Simulation summary

## amorphous 3:2:1 indium-gallium-zinc oxide, O atom (bonded to 2 In and 1 Ga; 3.28 Å from the defect) at an O vacancy (charge +2; the missing O was bonded to 2 In, 1 Ga and 1 Zn; nearest metals In at 2.5 Å, Zn at 2.5 Å, In at 2.6 Å, Ga at 3.1 Å and Ga at 3.1 Å)
DFT (r2SCAN) results
remark: not checked against measurements; a learned potential made the glass; without the cell's charged background, about 0.2 eV higher per unit of positive charge; with the core hole its sign may differ
initial-state contribution to the O 1s binding energy shift from the average over O atoms in the defect-free film: -0.36 eV
initial-state contribution to the O 1s binding energy shift, referenced to the same atom with no defect present: -0.32 eV

## amorphous In-Zn-O with In:Zn = 1:3, O atom (bonded to 4 Zn; 3.92 Å from the defect) at interstitial H (charge -1; as a hydroxyl; nearest metals Zn at 2.4 Å, Zn at 2.7 Å, Zn at 2.7 Å, In at 2.8 Å and In at 2.9 Å)
DFT (r2SCAN) results
remark: not checked against measurements; a learned potential made the glass; it may ionize in a larger cell; metals trap two of the electrons, and in HSE06 such forms are almost never as stable as charge +1; includes a lasting rearrangement of the glass; without the cell's charged background, about 0.2 eV higher per unit of positive charge; with the core hole its sign may differ
initial-state contribution to the O 1s binding energy shift from the average over O atoms in the defect-free film: -0.25 eV
initial-state contribution to the O 1s binding energy shift, referenced to the same atom with no defect present: -0.10 eV

## amorphous In-Ga-Zn oxide (In:Ga:Zn = 1:4:1), O atom (bonded to 3 Ga; 2.59 Å from the defect) at interstitial H (charge -1; as a hydroxyl; nearest metals Zn at 2.4 Å, Ga at 2.4 Å, Ga at 2.4 Å, Ga at 2.5 Å and Ga at 2.7 Å)
DFT (r2SCAN) results
remark: not checked against measurements; a learned potential made the glass; metals trap two of the electrons, and in HSE06 such forms are almost never as stable as charge +1; includes a lasting rearrangement of the glass; without the cell's charged background, about 0.2 eV higher per unit of positive charge; with the core hole its sign may differ
initial-state contribution to the O 1s binding energy shift from the average over O atoms in the defect-free film: 0.64 eV
initial-state contribution to the O 1s binding energy shift, referenced to the same atom with no defect present: -0.30 eV

## amorphous Ga-Zn-O with Ga:Zn = 5:1, O atom (bonded to 3 Ga; 3.18 Å from the defect) at interstitial H (charge -1; as a hydroxyl; nearest metals Ga at 2.4 Å, Ga at 2.5 Å, Ga at 2.8 Å, Ga at 3.0 Å and Ga at 3.2 Å)
DFT (r2SCAN) results
remark: not checked against measurements; a learned potential made the glass; metals trap two of the electrons; includes a lasting rearrangement of the glass; without the cell's charged background, about 0.2 eV higher per unit of positive charge; with the core hole its sign may differ
initial-state contribution to the O 1s binding energy shift from the average over O atoms in the defect-free film: -0.41 eV
initial-state contribution to the O 1s binding energy shift, referenced to the same atom with no defect present: -0.06 eV